Simulation summary

MgCuSn [F-43m]; r2SCAN; density of states within about 0.2 eV of the Fermi level: 0.332 states/eV per atom; mean Fermi velocity: 10.21 10⁵ m/s